When Ta6GaPb [Pm-3] is calculated with PET-OMat-S (machine-learned potential), the volume is 18 Å³ per atom.
When potassium hexafluoroiridate(IV) (K2IrF6) [#164] is calculated with HSE03, the computed band gap is 1.6 eV.
When the Mo-Pt compound MoPt2 [#71] (biaxial ε∥ = +1.2%, (001) plane) is calculated with MEAM (force field), the energy relative to the unstrained cell is 5.433 meV/atom and the mean in-plane stress, positive in tension is 4.837 GPa.
When the scandium bismuth iron oxide ScBi2FeO6 [#146] is calculated with MACE-MPA-0 (machine-learned potential), the lowest optical phonon at the zone centre (negative if imaginary) is 78.09 cm⁻¹.